Simulation summary

[transition-state theory on r2SCAN+rVV10 with PBEsol's prefactor] single Ru adatom at the triangular-microfacet B-type step edge of Ru(0001), Al-substituted at every third edge site (remark: this method missed its lab check on barriers; the program warned about an electronic state; functionals disagree on its spin; the slab's magnetism may be an artefact; the added element's arrangement is assumed): hop-over (roll-over) step-descent rate per path at 25 °C = 2.1 s⁻¹, hop-over (roll-over) step-descent rate per path at 100 °C = 570 s⁻¹, hop-over (roll-over) step-descent rate per path at 250 °C = 330000 s⁻¹, hop-over (roll-over) step-descent rate per path at 400 °C = 1.1e+07 s⁻¹
[r2SCAN] cubic TiN (space group Fm-3m), [111] tensile test at a constant confining pressure of 4 GPa, other stresses relaxed, stress and strain measured from the hydrostatically compressed state (remark: past the first instability in r2SCAN): d(Ti–N) of the most stretched bond at tensile strain ε = 17.5% = 2.195 angstrom, d(Ti–N) of the most stretched bond at tensile strain ε = 20% = 2.212 angstrom, d(Ti–N) of the most stretched bond at tensile strain ε = 22.5% = 2.229 angstrom, d(Ti–N) of the most stretched bond at tensile strain ε = 25% = 2.247 angstrom, d(Ti–N) of the most stretched bond at tensile strain ε = 27.5% = 2.266 angstrom, d(Ti–N) of the most stretched bond at tensile strain ε = 30% = 2.286 angstrom